- CaLuScTe2Se2 (P2/m, monoclinic): DFT (PBEsol) (remark: doubtful) electron effective mass m* 0.32 m₀
- Sc4InBN6 (P3m1, trigonal): DFT (PBEsol) electron effective mass m* 0.34 m₀
- Na6S2O8FCl (Fm-3m, cubic): PBE+D4 electron effective mass m* 0.54 m₀
- ordered Ba0.5Sr0.5Mg2Bi2 (P-3m1, trigonal): DFT (PBEsol) electron effective mass m* 0.03 m₀
- YIn5N6 (C2/m), on the lattice of YSc5N6: rev-vdW-DF2 electron effective mass m* 0.12 m₀
- SnZnSe2, sheet: DFT (PBEsol) electron effective mass m* 0.41 m₀
- ordered W0.5Mo0.5Se2 (P-6m2, hexagonal), +1.6% biaxial strain in the (0001) plane: vdW-DF electron effective mass m* 0.83 m₀
- Hf2N2S (P63/mmc): DFT (PBEsol) electron effective mass m* 0.44 m₀
- InGaO3 (P63/mmc), -1.6% biaxial strain in the (0001) plane: DFT (r2SCAN) electron effective mass m* 0.23 m₀
- Al2AsP (F-43m): LAK electron effective mass m* 0.34 m₀
- MgZnSe2 (P-4m2): optB88-vdW electron effective mass m* 0.13 m₀
- ordered BaHf0.5Zr0.5O3 (P4/mmm, tetragonal), at 4.5 GPa: DFT (PBEsol) electron effective mass m* 0.47 m₀